Simulation summary

Compound; Case; Theory; Remark; Mean Born effective charge of Ba along a [e]; Mean Born effective charge of Ba along b [e]; Mean Born effective charge of Ba along c [e]; Mean Born effective charge of Ca along a [e]; Mean Born effective charge of Ca along b [e]; Mean Born effective charge of Ca along c [e]
(001)-oriented BaTiO3/CaTiO3 perovskite superlattice; 1 and 1 cation planes in turn, stress-free, space group Pmm2, pseudocubic axes a ≤ b; PBEsol on r2SCAN+rVV10 geometries; not checked against measurements; 2.75; 2.89; 2.68; 2.53; 2.58; 2.56